r2SCAN+rVV10 run on α-cristobalite SiO2(101) with 4.9 single silanols per nm², band of the O-H stretch of hydrogen-bonded OH bonded to Si (2 modes per cell) at the reacting site before the step Hf-O-H* + SiCl4 → Hf-O-SiCl3* + HCl (earlier: HfCl4 binds at O-H and loses Cl as HCl, then H2O replaces the grafted group's Cl with OH, releasing HCl (three times)), 1.6 nm² cell (remark: such values missed their lab check in r2SCAN+rVV10) finished: mean harmonic wavenumber weighted by IR intensity = 3338 1/cm, vibrational wavenumber in the harmonic approximation with hydrogen exchanged for deuterium = 2438 1/cm
LDA run on vacancy-compensated Nd-doped Hf0.5Zr0.5O2 (monoclinic, P21/c) with 12.5% Nd on cation sites and 3.12% vacancies on O sites, stress-free, Hf14Zr14Nd4O62 SQS supercell, one configuration finished: mean static dielectric constant at fixed strain = 18.6, lowest principal clamped static permittivity ε^S = 15.9, intermediate principal static dielectric constant (strain-clamped) = 19.2, highest principal component of the static clamped-strain permittivity = 20.8
r2SCAN ΔSCF on r2SCAN+rVV10 geometries run on bare TiN(100), As atom (bonded to 3 H, and to Ti of the surface) of intact adsorbed AsH3, coverage 0.86 per nm² (remark: not checked against measurements) finished: shift in As 3d5/2 core ionisation energy (binding energy plus adsorbate-free surface work function) relative to arsenic attached to 3 H in AsH3 gas = -2.48 eV, initial-state (IS) shift of the As 3d5/2 core-electron binding energy from that of As attached to 3 H in gaseous AsH3, corrected by adding the adsorbate-free surface's work function = 0.59 eV, As 3d5/2 binding-energy shift due to final-state effects, relative to arsenic bonded to 3 hydrogen atoms in gaseous AsH3, after adding the work function of the surface without adsorbates = -3.07 eV
TASK on r2SCAN+rVV10 geometries run on tetragonal PbTiO3(001) film (space group P4mm) between two short-circuited RuO2-terminated SrRuO3(001) electrodes, tFE = 17 cation layers, PbO-terminated, cubic perovskite SrRuO3 strained to the FE lattice, sharp interfaces, single domain (remark: the same calculation in HSE06 missed its lab check; a band edge is near the Fermi level in r2SCAN+rVV10, so carriers may spill into the film) finished: electron Schottky barrier height with polarization pointing away from the interface = 1.64 eV, electron injection barrier at the electrode to which the polarization points = 0.14 eV, hole Schottky barrier height with polarization pointing away from the interface = 0.86 eV, φBp at the interface where P points from the film into the electrode = 2.36 eV